DFT results

wurtzite Zn0.67Mg0.33O with Sr on 4.17% of the cation sites, stress-free, one quasi-random Zn30Mg16Sr2O48 cell; DFT-PBEsol (remark: not checked against measurements); longitudinal wave velocity along the c axis at constant electric displacement 6.48 km s⁻¹
(Ca, Zr)-codoped w-AlN with Ca on 8.33% and Zr on 8.33% of cation sites, 0 GPa, Al40Ca4Zr4N48 quasirandom supercell, single configuration; DFT-PBEsol; longitudinal wave velocity along the c axis at constant electric displacement 9.19 km s⁻¹
wurtzite Al0.83Sc0.17N containing 12.5 at.% indium relative to total cations, 0 GPa, Al34Sc8In6N48 quasirandom supercell, single configuration; r²SCAN+rVV10; longitudinal wave velocity along the c axis at constant electric displacement 8.87 km s⁻¹
wurtzite GaN containing 33.3 at.% lanthanum relative to total cations, 0 GPa, Ga32La16N48 quasirandom supercell, single configuration; hybrid DFT (HSE06) (remark: not checked against measurements); longitudinal wave velocity along the c axis at constant electric displacement 5.95 km s⁻¹